Simulation summary

HSE06 hybrid DFT predicts that Sr_{La}-Y_{La} in A-type La2O3 (charge 0, spin 1/2, about C1 symmetry, nucleus: La with 7 O at 2.36 to 2.73 Å, 2.66 Å from the atom with the most spin) (remark: a lower, rearranged state exists; the isotropic part lacks core polarization) has a smallest-magnitude principal value of the ¹³⁹La hyperfine tensor of -13.5 MHz, an intermediate-magnitude principal value of the ¹³⁹La hyperfine tensor of -14.8 MHz and a ¹³⁹La A-tensor principal component (largest in magnitude) of -17.3 MHz.